* dolomite (CaMgC2O6): PET-OMat-S (machine-learned potential) directionally averaged lattice thermal conductivity κL at 300 K 6.112 W m⁻¹ K⁻¹, lattice contribution to the thermal conductivity normal to the c axis at 300 K 6.430 W m⁻¹ K⁻¹, c-axis lattice thermal conductivity at 300 K 5.476 W m⁻¹ K⁻¹, isotopically pure lattice thermal conductivity κ_pure at 300 K, averaged over x, y and z 6.148 W m⁻¹ K⁻¹; vs measured: thermal conductivity 5.5 W/(m K) (dolomite), thermal conductivity 4.7 W/(m K) (dolomite, single crystal, in the basal plane, 298 K), thermal conductivity 4.3 W/(m K) (dolomite, single crystal, along c, 298 K)